r2SCAN meta-GGA run on alpha-TeO2 (P41212), Cd substituting for Te, 1 in 16 finished: substitutional energy = 2.31 eV
MACE-MPA-0 (machine-learned potential) run on Ga4Al3N7 (Cm), B substituting for Ga (site 4 of 4), 1 in 8 finished: substitutional energy = 0.39 eV
r²SCAN+rVV10 run on Sc6SnSe5 (C2/m, No. 12), In_Sc (site 1 of 2), 1 in 24 (remark: doubtful: it includes the strain energy of another functional's geometry) finished: substitutional energy = 2.72 eV
DFT-LDA run on In3Ga2AlAs6 (P1, No. 1), Si_As (site 1 of 3), 1 in 18 (remark: doubtful: it includes the strain energy of another functional's geometry) finished: substitutional energy = 1.35 eV
r²SCAN+rVV10 run on ZrSnPt3Se10 (P3m1), As substituting for Se (site 7 of 10), 1 in 30 finished: substitutional energy = 0.51 eV
HSE06 hybrid DFT run on chalcopyrite AgGaS2 (I-42d), Cu substituting for Ag, 1 in 8 (remark: doubtful: it includes the strain energy of another functional's geometry) finished: substitutional energy = -0.15 eV
DFT (PBEsol) run on Pb4SnS3Se2 (Imm2, No. 44), Ag_Pb (site 4 of 4), 1 in 12 finished: substitutional energy = 1.31 eV
MACE-MPA-0 (machine-learned potential) run on MnBi2S4 (P-1, No. 2), Fe_Mn (site 2 of 2), 1 in 4 (remark: not the ground state) finished: substitutional energy = 1.22 eV
MACE-MPA-0 (machine-learned potential) run on Pb3O4 (Pbam, No. 55), Ru_Pb (site 2 of 2), 1 in 12 finished: substitutional energy = 1.89 eV
r²SCAN+rVV10 run on Ir2Pt (I4/mmm, No. 139), Ni_Pt, 1 in 9 finished: substitutional energy = -0.06 eV
SevenNet-l3i5 (machine-learned potential) run on Rb2NaCuF6 (Fm-3m, No. 225), Au_Cu, 1 in 4 finished: substitutional energy = 1.79 eV
HSE06 hybrid DFT run on D011 NiAl3, Mn_Ni, 1 in 8 finished: substitutional energy = 3.02 eV
DFT-LDA run on YCu2BiO2Se2 (P4mm), Br substituting for Se (site 1 of 2), 1 in 8 (remark: doubtful: it includes the strain energy of another functional's geometry) finished: substitutional energy = 0.36 eV
BEEF-vdW run on ZrPdIn5 (P4/mmm, No. 123), Cu_Pd, 1 in 4 finished: substitutional energy = 1.36 eV
HSE06 hybrid DFT run on Ti2Ni2Ag (P4/mbm, No. 127), Ta_Ti, 1 in 12 finished: substitutional energy = 0.68 eV
DFT (PBEsol) run on YB4 (P4/mbm, No. 127), N_B (site 1 of 3), 1 in 32 finished: substitutional energy = 2.11 eV